Simulation summary

Task: estimate the PBE0-D3(BJ)/SMD//B3LYP-D4 result for Si–O bond cleavage in Si(OH)3-OHf(OH)3 (hafnium silicate cluster model) by OH⁻ in aqueous solution (3 additional explicit H₂O, etchant at 1 mol L⁻¹, associative reaction path) (remark: this method missed its lab check; the change with temperature is unreliable; the metal has fewer neighbors than in many solids, so may react far more easily than its film; the metal may hold too few waters; forms with a further bridge, which can be much lower, were left out).
Answer: decadic logarithm of the Eyring–Polanyi rate per bond in s⁻¹ at 80 °C with etchant at 1 mol dm⁻³ 0.3

Task: estimate the DFT (PBEsol) result for wurtzite-type ZnO substituted with lithium on 8.33% of the cation sites and compensating oxygen vacancies on 4.17% of the oxygen sites (fully relaxed, single Zn44Li4O46 SQS) (remark: not checked against measurements).
Answer: electromechanical coupling coefficient k_t² 8.3 %

Q: What does PBE0-D3(BJ) on r2SCAN+rVV10 geometries give for one Xe atom in amorphous SiC:H dielectric whose H atomic fraction is 42% (represented by Si40C44H60) (min.-energy site, 1 cell, d(center–nearest atom) = 2.22 Å in pristine glass, min. contact d(Xe···H) = 2.44 Å) (remark: not checked against measurements; the glass is a bond-switching model)?
A: The energy of solution from the gas phase (negative if energetically favourable) is 0.38 eV.

Q: What does PBEsol ΔSCF on r2SCAN+rVV10 geometries give for a C atom (in a molecule with no bond to the surface; bonded to H and 2 C) of intact adsorbed acetylacetone (enol) on SiO2 (amorphous, 4.1 surface OH per nm²) (areal coverage of 0.69 per square nanometer) (remark: its lab check passed, but had no case like this; one small patch, and a learned potential made the glass; the surface is metastable, as it has a lower form)?
A: The C 1s BE (vs. E_vac of the adsorbate-free surface, one-point calibration to experiment) is 290.09 eV.

Task: estimate the a mean-field microkinetic model on RPBE//rev-vdW-DF2 (worse than guessing on published processes) result for thermal ALD of IrAl on Al/Ir-terminated IrAl(110) from Ir(Me-amd)(CO)2, then Al(CH3CH(CH2)CH3)3 (doses: 10 Pa for 2 s then 100 Pa for 10 s, with 5 s purges, Me-amd: N,N'-dimethylacetamidinate) (remark: this model missed its lab check; growth from the precursor alone may be false; the precursor already loosens a ligand as it lands; the model has no sink for the precursor's carbon, so any that stays limits growth; no growth of IrAl, with solid C favoured; that may be false, as this functional puts deposition too far uphill; not yet steady).
Answer: net growth per cycle (GPC) of Al at 100 °C 0.00 atoms/nm² and net growth per cycle (GPC) of Ir at 100 °C 0.013 atoms/nm²

Task: estimate the ωB97M-V//ωB97X-D3(BJ) result for gaseous GeCl3(OSiMe3) (name: trichloro(trimethylsiloxy)germane).
Answer: energy of the optimised cation relative to the vertically ionised molecule -0.96 eV and energy of the relaxed anion relative to the anion at the neutral geometry -1.53 eV

Q: What does harmonic transition-state theory on RPBE//rev-vdW-DF2 give for the step in which adsorbed CH3CH2OH and adsorbed O react to give adsorbed CH3CH2O and adsorbed OH on W(110) (remark: a lower minimum lies just before the saddle)?
A: The base-10 logarithm of the per-site forward rate constant in s⁻¹ at 200 °C and unit coverages is 8.3, the base-10 logarithm of the per-site forward rate constant in s⁻¹ at 300 °C and unit coverages is 9.0 and the base-10 logarithm of the per-site forward rate constant in s⁻¹ at 400 °C and unit coverages is 9.5.

Q: What does transition-state theory on rev-vdW-DF2//r2SCAN+rVV10 (no better than guessing on published processes) give for the initial uptake of tetrakis(dimethylamido)molybdenum with no inhibitor on adsorbate-free Mo(110) against non-crystalline Si3N4 with 4.3 NH2 and 4.3 NH per square nanometre (at 10 Pa precursor) (remark: this method missed its lab check on sticking probabilities; first steps on ideal surfaces, not a film's selectivity; one patch of a glass that a learned potential made; the reference surface relaxed to a lower form; the slab has a lower form; this approach missed its lab check on selectivity; uptake on Mo(110) may be too high)?
A: The log10 of the Mo(110)/Si3N4 uptake rate ratio at 150 °C is 7.3, the log10 of the Mo(110)/Si3N4 uptake rate ratio at 250 °C is 7.2 and the log10 of the Mo(110)/Si3N4 uptake rate ratio at 350 °C is 7.1.

Task: estimate the one-shot HSE06 on r2SCAN+rVV10 orbitals and geometries result for polar o-HfO2 (010) (bulk Pmn2_1, free-standing slab, 2 cation layers) (3.4 x 5.1 x 3.8 Å reference cell for hkl, uncovered surfaces) (remark: not checked against measurements; the k-mesh can miss a band edge).
Answer: two-surface average ionization energy (IE) 9.03 eV, electron affinity averaged over both surfaces 2.61 eV and calculated VBM–CBM gap (counting any surface states) 6.4 eV

Task: estimate the hybrid DFT (HSE06) result for an interstitial hydrogen atom (H_i) in 4H-carborundum (most stable configuration of each charge state) (remark: not checked against measurements).
Answer: (+1/-1) charge transition level above the VBM at -1.5% hydrostatic volume change 1.780 eV, (+1/-1) charge transition level above the VBM at +1.5% hydrostatic volume change 1.764 eV, ε(+1/-1) − E_VBM at -2% biaxial (001) strain 1.712 eV, ε(+1/-1) − E_VBM at +2% biaxial (001) strain 1.656 eV, thermodynamic transition level (+1/-1) relative to the valence band maximum, uniaxial stress along [100] giving -1% strain, energetically preferred orientation 1.719 eV and thermodynamic transition level (+1/-1) relative to the valence band maximum, uniaxial stress along [100] giving +1% strain, energetically preferred orientation 1.751 eV

Task: estimate the r2SCAN+rVV10 result for an Cu adatom on suspended graphene with a V_4 vacancy (a C atom plus its three nearest neighbours) (in its adsorbed configuration) (remark: the spin state depends on the k-mesh).
Answer: Hirshfeld atomic spin moment, Cu 0.00 μ_B and total magnetisation 0 μ_B

Task: estimate the r2SCAN+rVV10//rev-vdW-DF2 result for the reaction SiHF3* → SiF3* + H* on Si-terminated PtSi(011) (axes b < a < c) (remark: the same calculation in rev-vdW-DF2 missed its lab check).
Answer: reaction barrier measured from the adsorbed reactant 0.35 eV and apparent activation energy relative to the gas-phase reactant 0.08 eV

Task: estimate the HSE06 on r2SCAN geometries result for an O atom (bonded to 1 In, 1 Ga and 2 Zn; 3.94 Å from the defect) at interstitial H (charge -1; as H on metal; nearest metals Zn at 1.6 Å, Zn at 1.7 Å, Ga at 2.7 Å, Zn at 3.1 Å and In at 3.1 Å) in reduced-density amorphous InGaZnO4 (ρ = 5.24 g cm⁻³) (remark: such values missed their lab check; a learned potential made the glass; usually not the lowest form at this charge).
Answer: C_Q(¹⁷O) 2.44 MHz

Task: estimate the HSE06 on r2SCAN+rVV10 geometries result for GaN (wurtzite), Sr content 8.33% and Ti content 8.33% of cation sites (zero stress, single Ga40Sr4Ti4N48 SQS, lowest-energy unconstrained switching path found, 48 f.u. reversed) (remark: not checked against measurements; may be too low).
Answer: switching barrier E_b 81.3 meV per formula unit

Q: What does ωB97X-D3(BJ) give for gaseous BOCl2⁻ (singlet, anion of: dichlorooxoboron)?
A: The distance between B and O is 1.251 angstrom, the boron–chlorine distance (centre to ligand) is 1.872 angstrom, the θ(Cl–B–Cl) is 108 deg and the angle between the B–Cl and B–O bonds is 126 deg.

Q: What does r2SCAN on HSE06 geometries give for the vacancy-germanium pair (Vac_Al–Ge_Al) in α-aluminium oxide (space group R-3c) (charge 0, spin 1, about C1 symmetry, nucleus: Al with 6 O at 1.84 to 1.99 Å, 1.87 Å from the atom with the most spin, mean of 2 alike) (remark: the ground state is unsure; the isotropic part lacks core polarization)?
A: The isotropic ²⁷Al HFCC is -9.53 MHz and the ²⁷Al dipolar hyperfine coupling b (A_∥ = a_iso + 2b) is 0.53 MHz.

Q: What does B3LYP-D4/C-PCM with no outer waters give for [Au(SO3)(H2O)]⁻(aq) (linear, singlet, ligand bound by 1 S; ligand, in any protonation state: sulfite)?
A: The r(Au–S_lig) is 2.272 angstrom and the gold–water bond length is 2.169 angstrom.

Task: estimate the DFT (r2SCAN) result for an O atom (bonded to 4 In; 2.77 Å from the defect) at interstitial H (charge -1; as a hydroxyl; nearest metals In at 2.5 Å, In at 2.5 Å, In at 2.8 Å, In at 3.0 Å and In at 3.1 Å) in amorphous In-Ga oxide (In:Ga = 3:1) (remark: such values missed their lab check; a learned potential made the glass; it may ionize in a larger cell; metals trap two of the electrons, and in HSE06 such forms are almost never as stable as charge +1; includes a lasting rearrangement of the glass).
Answer: C_Q(¹⁷O) -2.29 MHz and η_Q 0.82

Q: What does r2SCAN-D4//ωB97X-D3(BJ) give for gaseous [InI3]2 (name: indium triiodide dimer) (remark: not checked against measurements)?
A: The first vertical ionization energy is 8.45 eV, the adiabatic ionization potential with rearrangement of the cation is 8.29 eV and the AEA is 2.85 eV.

Task: estimate the RPBE//rev-vdW-DF2 result for the decomposition of surface-bound CF2C(O)O to surface-bound CFC(O)O and fluorine adatom on Rh(211).
Answer: reaction barrier measured from the adsorbed reactant 0.78 eV

Task: estimate the LAK result for LuAuGe (space group P6_3mc) (r2SCAN-relaxed structure).
Answer: ρλ along the a axis at constant λ 107 ×10⁻¹⁶ Ω m², resistivity–mean free path product for transport along c, constant-λ approximation 215 ×10⁻¹⁶ Ω m² and product of bulk resistivity and electron mean free path ρ_0λ (constant λ, conductivity averaged over directions) 129 ×10⁻¹⁶ Ω m²

Q: What does DFT (r2SCAN) give for the (10-13)[1-210] symmetric tilt grain boundary in hcp Ru?
A: The min. Ru-Ru interatomic distance, d_min is 2.51 angstrom.

Q: What does HSE06-D3(BJ)//r2SCAN+rVV10 give for PCl3 adsorbed on H-terminated Si(110) (one H per top-layer Si atom) (1.25 nm² supercell) (remark: not checked against measurements)?
A: The E_ads of the molecule (negative = bound) is -0.42 eV.

Q: What does harmonic transition-state theory on optB88-vdW//rev-vdW-DF2 give for the reaction Co(CH2CHCH)* → Co* + CH2CHCH* on Al/Co-terminated CoAl(110) (remark: the same calculation in rev-vdW-DF2 missed its lab check on barriers; the program warned about an electronic state)?
A: The lg(k_fwd/s⁻¹) at 200 °C is 9.0, the lg(k_fwd/s⁻¹) at 300 °C is 9.6, the lg(k_fwd/s⁻¹) at 400 °C is 10.0 and the log10 of the site-normalized backward rate constant in s⁻¹ at unit coverages, 300 °C is 9.1.

Task: estimate the harmonic transition-state theory on RPBE//rev-vdW-DF2 result for the decomposition of surface-bound CHCHO to surface-bound C2H2 and oxygen adatom on Cu(111).
Answer: lg(k_fwd/s⁻¹) at 200 °C -6.6, lg(k_fwd/s⁻¹) at 300 °C -3.3, lg(k_fwd/s⁻¹) at 400 °C -0.9 and log10 of the site-normalized backward rate constant in s⁻¹ at unit coverages, 300 °C 3.7

Q: What does r2SCAN+rVV10 give for GaN (wurtzite), Zn content 8.33% and Ti content 8.33% of cation sites ((0001) film, ε_xx = ε_yy = 0%, single SQS cell (Ga40Zn4Ti4N48)) (remark: not checked against measurements)?
A: The a-axis lattice constant is 3.196 angstrom and the c-axis lattice parameter is 5.174 angstrom.

Task: estimate the transition-state theory on r2SCAN+rVV10 result for the reaction [C2H4S2]H* + HfCl4 → [C2H4S2]HfCl3* + HCl at a full inhibitor layer of 1,2-ethanedithiol (bound by ethanedithiol + NH2* → C2H5S2* + NH3; 3.4 per nm²) on amorphous Si3N4 surface with 4.3 NH2 nm⁻² and 4.3 NH nm⁻² (1.16 nm² slab cell, gas phase at 10 Pa) (remark: not checked against measurements; its edge-sharing tetrahedra may be unusually reactive; one patch of a glass that a learned potential made; the reference layer relaxed to a lower form; the slab has a lower form; with estimated vibrations).
Answer: common logarithm of the net per-site reaction rate in s⁻¹ at 150 °C, competition from other reactions ignored -0.4, common logarithm of the net per-site reaction rate in s⁻¹ at 250 °C, competition from other reactions ignored 0.2 and common logarithm of the net per-site reaction rate in s⁻¹ at 350 °C, competition from other reactions ignored 0.1

Q: What does binary-encounter-Bethe (BEB) theory on Hartree-Fock orbitals with an ωB97M-V threshold give for gaseous AlCl2(NMe3) (name: dichloro(trimethylamine)aluminium) (remark: not checked against measurements)?
A: The total ionization cross section at an incident electron energy of 8 eV is 0.306 Å², the total ionization cross section at an incident electron energy of 10 eV is 0.802 Å², the total ionization cross section at an incident electron energy of 12 eV is 1.27 Å², the total ionization cross section at an incident electron energy of 15 eV is 3.22 Å², the total ionization cross section at an incident electron energy of 20 eV is 7.41 Å² and the total ionization cross section at an incident electron energy of 30 eV is 13.5 Å².

Task: estimate the r2SCAN+rVV10 result for the etch step *Pt + *F → PtF(g) (the Pt is an adatom, and takes F from the terrace) on Pt(111) with 0.9×10¹⁴ cm⁻² F adsorbed on the terrace (1.07 nm² surface cell) (remark: another form of the site takes a further ligand with no barrier; its electronic state is in doubt; the open-shell product is less sure).
Answer: ZPE correction to ΔE_r to the separated products -0.03 eV

Q: What does r2SCAN+rVV10 give for a freestanding (-111)-oriented monoclinic ZrO2 (P21/c) thin film with a thickness of 8 cation layers (pristine surface) (remark: not checked against measurements)?
A: The surface stress along the 6.76 Å cell edge (tensile positive) is 3.67 N/m, the diagonal component of the surface stress tensor perpendicular to the 6.76 Å lattice vector (tension taken as positive) is 2.19 N/m and the absolute shear surface stress along the 6.76 Å lattice vector is 0.15 N/m.

Q: What does ωB97M-V/SMD//B3LYP-D4 with no outer waters give for aqueous [CrO3Cl]⁻ (tetrahedral, singlet)?
A: The E(HOMO) is -10.679 eV, the E_LUMO (possibly a diffuse state) is -0.595 eV, the ΔG_solv (implicit solvent) is -223.1 kJ mol⁻¹ and the electric dipole moment μ (centre-of-mass origin) is 1.75 D.

Task: estimate the r2SCAN ΔSCF on r2SCAN+rVV10 geometries result for a C atom (bonded to 3 C) of intact adsorbed Pt(MeCp)Me3 on clean NiSi(010) (Pnma setting, b the shortest axis) (areal coverage of 0.89 per square nanometer) (remark: its lab check passed, but had no case like this; the thin slab distorts; the surface is metastable, as it has a lower form; partly dissociated, with a bond stretched by over 18%; at best metastable, as a reacted form is lower).
Answer: C 1s core-level binding energy (CLBE, Fermi-level reference, aligned to one measured peak) 284.44 eV